First-principles data

Ag4AuZn10 (space group C2/m)
functional: r2SCAN
ħω_p (intraband, unscreened): 7.93 eV
minimum principal-axis bare plasma energy ħω_p,min: 7.60 eV
lowest plasmon frequency: 9.64 eV
quasi-static Q_LSPR (−ε1/ε2) at 633 nm: 2.1
solar absorptance αs (opaque): 18 %
fraction of daylight transmitted by a 10-nm-thick film: 30 %

Ca4Pd3Zn (space group I4/mcm)
functional: r2SCAN
ħω_p (intraband, unscreened): 2.86 eV
lowest plasmon frequency: 7.27 eV
quasi-static Q_LSPR (−ε1/ε2) at 633 nm: 0.80
solar absorptance αs (opaque): 37 %
fraction of daylight transmitted by a 10-nm-thick film: 42 %
bandwidth of hyperbolic dispersion: 0.00 eV